Computed values

compound & space group & functional & remark & result \\
\hline
HfMnF$_{6}$ & No. 148 & AM05 & without LO-TO splitting & top optical phonon 647 cm-1 \\
Cu$_{3}$ScY$_{2}$O$_{6}$ & No. 12 & r2SCAN meta-GGA & - & lattice constant a 5.933 Å; lattice constant b 10.28 Å; lattice constant c 6.005 Å; density 4.893 g/cm³; mean distance to the nearest neighbour 1.916 Å; β of the conventional cell 109.2 ° \\